First-principles data

Formula & Space group & Case & Functional & Remark & ΔH$_f$ [eV atom⁻¹] & measured \\
\hline
rhombohedral CoPdSi$_4$ & R$\bar{3}$m, #166 & - & MACE-MPA-0 (machine-learned potential) & - & -0.34 & - \\
RbNaCuAs & Ama2 & - & DFT (PBEsol) & - & -0.25 & - \\
tetragonal ordered Sr$_{1.5}$Ca$_{0.5}$Zn & P4mm, #99 & - & r²SCAN+SOC & doubtful: it includes the strain energy of another functional's geometry & -0.13 & - \\
monoclinic ordered Pd$_2$In$_{0.5}$Ga$_{2.5}$ & Cm, #8 & - & DFT (PBEsol) & - & -0.54 & - \\
orthorhombic Zr$_3$Ni$_4$BiAsSb$_2$ & I222, #23 & - & DFT (PBEsol) & - & -0.62 & - \\
monoclinic In$_4$Ga$_2$SbP$_5$ & C2, #5 & - & r2SCAN meta-GGA & - & -0.34 & - \\
ZnTiO3 & P-1 & - & HSE06 hybrid DFT & - & -2.46 & ZnTiO3 (R-3): formation enthalpy = -309.1 kcal/mol (298 K) \\
orthorhombic ZrNb$_3$Ti$_2$Ge$_4$ & Amm2, #38 & - & WC & doubtful: it includes the strain energy of another functional's geometry & -0.65 & - \\
Hf2InC & R3m & - & vdW-DF & doubtful: it includes the strain energy of another functional's geometry & -0.69 & - \\
tetragonal Ni$_5$Cu & P4/mmm, #123 & - & DFT (PBEsol) & - & 0.02 & - \\
1T-TiTe2 & P-3m1 & sheet, 1 layer & DFT-LDA & - & -0.68 & - \\
rhombohedral TlInB$_2$O$_6$ & R$\bar{3}$, #148 & - & DFT (PBEsol) & - & -1.85 & - \\